Ga$_2$BAs$_3$ in #156
functional: PBE+D3(BJ)
remark: doubtful: it includes the strain energy of another functional's geometry
formation energy: 0.0 eV per atom

Pd$_2$Ag$_3$LiH$_4$ in #38
functional: PBEsol
remark: doubtful: it includes the strain energy of another functional's geometry
formation energy: -0.1 eV per atom

SnGeSSe$_3$ in #8, two-dimensional structure, 1-layer
functional: PET-OMAD-S+D3(BJ) (machine-learned potential)
formation energy: -0.2 eV per atom

TaHfSi in #38
functional: WC
formation energy: -0.4 eV per atom

Al$_2$CaGe$_2$ in #164
functional: PBE
formation energy: -0.4 eV per atom

Fe$_2$Mn in #164
functional: PET-OMat-S (machine-learned potential)
formation energy: 0.1 eV per atom

MoZrN$_2$ in #187
functional: SevenNet-0 (machine-learned potential)
formation energy: -0.9 eV per atom

TaFeSe$_4$ in #8, two-dimensional structure, 1-layer
functional: PBE+D3(BJ)
formation energy: -0.5 eV per atom

ZrHfCN in #160
functional: r2SCAN
formation energy: -1.6 eV per atom

sodium bismuth sulfide in #43
functional: PBE
formation energy: -0.7 eV per atom

CdZnMg$_8$O$_{10}$ in #12
functional: PBE
formation energy: -2.4 eV per atom

Sc$_2$ZnN$_2$F$_2$ in #216
functional: SevenNet-0 (machine-learned potential)
formation energy: -2.0 eV per atom

ScAlGa in Imma
functional: PBEsol
formation energy: -0.6 eV per atom

tetragonal MoPO5 in P4/n, tetragonal
functional: PBE
remark: doubtful: it includes the strain energy of another functional's geometry
formation energy: -1.9 eV per atom

Pd$_5$ScI$_2$ in #139
functional: PBE+D3(BJ)
formation energy: -0.6 eV per atom

HfPtSi2 in Pmc21
functional: LDA
remark: doubtful: it includes the strain energy of another functional's geometry
formation energy: -0.6 eV per atom

Sb$_2$STe$_2$ in #12
functional: PET-MAD-S 1.6 (machine-learned potential)
remark: doubtful: it includes the strain energy of another functional's geometry
formation energy: -0.1 eV per atom

TiVMnFe in P4mm
functional: PBEsol
formation energy: -0.4 eV per atom

AuAl in P21/m
functional: PBE
formation energy: -0.4 eV per atom
observed: AuAl (β): formation enthalpy -77.4 kJ/mol

Sn$_5$CdO$_6$ in #25, two-dimensional structure, 1-layer
functional: r2SCAN+D3(BJ)
formation energy: -1.2 eV per atom

Zn3O2S in Imm2
functional: MACE-MPA-0 (machine-learned potential)
formation energy: -1.2 eV per atom

HfZrCl8 in P2
functional: LDA
formation energy: -2.0 eV per atom

MoCo in P4/mmm
functional: SevenNet-0 (machine-learned potential)
formation energy: 0.0 eV per atom

cupric oxide in #131
functional: SevenNet-l3i5 (machine-learned potential)
formation energy: -0.6 eV per atom
observed: CuO (C2/c): formation enthalpy -157 kJ/mol, or -0.814 eV/atom (298 K)